{"compound": "TiRu4Ge3", "space_group": "I4/mmm", "system": "Sc substituting for Ti, 1 in 4", "method": "r2SCAN", "mean density of states in a window of roughly ±0.4 eV centred on EF [states/eV per atom]": 0.185}
{"compound": "Ba2Rh", "space_group": "P-3m1", "method": "PBEsol", "K0 [GPa]": 12}